[r2SCAN] orthorhombic ScRhPdCu (Pmmm): principal component of the electric field gradient at the scandium site = 0.84 ×10²¹ V/m², asymmetry parameter η of the Sc EFG tensor = 0.19, absolute value of eQV_zz/h at the scandium nucleus = 4.49 MHz, highest nuclear quadrupole resonance frequency of scandium = 0.960 MHz, principal component of the electric field gradient at the rhodium site = -8.21 ×10²¹ V/m², asymmetry parameter η of the Rh EFG tensor = 0.19
[r2SCAN] rhombohedral Y₈GeSe₄S₃ (R-3m): principal component of the electric field gradient at the germanium site = -0.12 ×10²¹ V/m², asymmetry parameter η of the Ge EFG tensor = 0.00, absolute value of eQV_zz/h at the germanium nucleus = 0.554 MHz, highest nuclear quadrupole resonance frequency of germanium = 0.092 MHz, principal component of the electric field gradient at the sulfur site = -0.84 ×10²¹ V/m², asymmetry parameter η of the S EFG tensor = 0.17
[r2SCAN] tetragonal PdAg₅Au₄ (P4/mmm): principal component of the electric field gradient at the palladium site = 0.90 ×10²¹ V/m², asymmetry parameter η of the Pd EFG tensor = 0.00, absolute value of eQV_zz/h at the palladium nucleus = 14.3 MHz, highest nuclear quadrupole resonance frequency of palladium = 4.29 MHz
[r2SCAN+U] monoclinic Sr₂V₃O₈(OH) (P2₁/m): principal component of the electric field gradient at the hydrogen site = 2.97 ×10²¹ V/m², asymmetry parameter η of the H EFG tensor = 0.02, absolute value of eQV_zz/h at the hydrogen nucleus = 0.205 MHz, highest nuclear quadrupole resonance frequency of hydrogen = 0.155 MHz